Computed values

bixbyite In2O3 in Ia-3, Al on In's site next to Mg on In's site by PBE0 (remark: the host may rearrange around Al_In–Mg_In(+1)) => charge-state transition level (+/0) referenced to the VBM 0.83 eV
(011) La4Ga2O9 surface in P21/c, terminated by 2 O (out of 3 O) over O, O, 2 Ga, 2 La, O (out of 3 O) and O, from the bulk band edges by r2SCAN meta-GGA => valence band maximum below the vacuum level 6.49 eV
SrS2 in I4/mcm, (112) surface, ending in S over Sr2S2, from the bulk band edges by HSE06 hybrid DFT => valence band maximum below the vacuum level 4.38 eV
Co0.75Mn0.25Si in P213, random alloy by r2SCAN meta-GGA => formation enthalpy -0.41 eV atom⁻¹
zircon-type HfSiO4, interstitial Ga diffusion, q = +1 by r2SCAN meta-GGA => migration barrier height along [0 0 1] 0.13 eV, 3D migration energy Em (upper bound) 1.87 eV
Na2MgSi5O12 in P2/c, Al on Mg's site by r2SCAN with HSE06 band edges (remark: further charges may be stable) => unpaired-electron count n_unp at a net charge of +1 0.00, unpaired-electron count n_unp at a net charge of 0 1
(01-12) ilmenite CdSnO3 surface in R-3, terminated by O over O and Cd, from the bulk band edges by HSE06 hybrid DFT => valence band maximum below the vacuum level 7.51 eV
M-YTaO4, point defect V_Y by r2SCAN with HSE06 band edges => unpaired-electron count n_unp at a net charge of -2 1, unpaired-electron count n_unp at a net charge of -3 0.00
ordered BaSe0.5S0.5 in R-3m, point defect N_S by r2SCAN+rVV10 with HSE06 band edges => charge-state transition level (0/−) referenced to the VBM 1.82 eV, charge-state transition level (0/−) under the CBM 1.08 eV
CaAl2O4 in P21/m, point defect Al_i by DD-RSH-CAM => charge-state transition level (0/−) referenced to the VBM 7.94 eV, charge-state transition level (0/−) under the CBM 0.84 eV
BaNb0.75Ti0.25O3 in Pm-3m, chemically disordered alloy by r2SCAN meta-GGA => mean nearest-neighbour Nb–O distance 2.04 Å, mean nearest-neighbour Ti–O distance 2.03 Å
cubic SrNbO3, isolated Mn impurity by r2SCAN meta-GGA (remark: it replaces Nb) => solution energy referenced to the solute chemical potential at saturation 0.42 eV, volume difference relative to the pure host -0.8 Å³ per solute atom, impurity moment μ_imp 4.1 Bohr magnetons
Ba2CaTe3 in P-3m1, point defect V_Te, Wyckoff 2d, x = 1/3, y = 2/3, z = 0.86 by r2SCAN+rVV10 with HSE06 band edges (remark: further charges may be stable) => zero-phonon line energy E_ZPL for capture of an electron by the defect with charge +2 1.09 eV, reorganization energy for electron capture by the q = +2 defect 0.35 eV, mean phonon energy of the q → q − 1 electron-capture transition with q = +2 16 meV, HR factor S, lower limit (e⁻ capture, charge state +2) 21.7, classical CC-diagram barrier to nonradiative electron trapping by a defect of charge +2 0.40 eV, PL peak position for radiative electron capture by the +2 charge state 0.74 eV
(101) chalcopyrite BeSnAs2 surface in I-42d, terminated by Sn over As and, on the other side, terminated by As over Sn by r2SCAN meta-GGA => average surface energy 1.15 J m-2, average of the principal surface stresses (mean of both faces, tension positive) 1.5 N/m
(110) Y3Cu3Sb4 surface in I-43d, terminated by a half layer of Sb over YCu, from the bulk band edges by HSE06 hybrid DFT => electron affinity 4.30 eV
ordered InAs0.5P0.5 in P-4m2, point defect Sn_In, growth conditions most conducive to defect formation by r2SCAN+rVV10 with HSE06 band edges => E_f(q = +1, EF = E_VBM) -0.58 eV, E_f(q = 0, EF = E_VBM) 0.30 eV
ordered BeGe0.5Si0.5P2 in I-4, point defect Al_Ge by r2SCAN with HSE06 band edges => charge-state transition level (0/−) referenced to the VBM 0.06 eV, charge-state transition level (0/−) under the CBM 1.52 eV
C28H28CdCl2N8 in P-1, (100) surface, ending in half a plane of H over CH, CH (out of C2H3Cl), C (out of 3 C), H, C, CH, 2 C (out of 3 C), CH2Cl (out of C2H3Cl), H, H, H, C2N2, half a plane of H and H by r2SCAN+rVV10 => out-of-plane displacement of outer hydrogen atoms (positive away from the slab centre) -0.36 Å
CePdTl in P-62m, (10-11) surface, ending in Tl over Ce by r2SCAN meta-GGA => electron work function 3.24 eV
SrLaAgSe2S in Cmcm, point defect N_Se by r2SCAN+rVV10 with HSE06 band edges (remark: further charges may be stable) => unpaired-electron count n_unp at a net charge of 0 1, unpaired-electron count n_unp at a net charge of -1 0.00
orthorhombic Sc2Mo3O12, point defect O_i, growth conditions most conducive to defect formation by r2SCAN with HSE06 band edges (remark: further charges may be stable) => midgap formation energy 2.40 eV
Pb5Ti5O14 in P1, point defect Cl_O, position 1a, x/a = 0.42, y/b = 0.78, z/c = 0.89 by HSE06 hybrid DFT (remark: further charges may be stable) => charge-state transition level (+/0) referenced to the VBM 0.59 eV, charge-state transition level (+/0) under the CBM 0.79 eV
Ca3Al3TaSi2O14 in P321, (10-10) surface, ending in O over Ca, from the bulk band edges by r2SCAN meta-GGA => valence band maximum below the vacuum level 7.85 eV
Ba2Sc2Si2O in I4/mmm by HSE06 hybrid DFT => calculated monolayer bandgap Eg 0.00 eV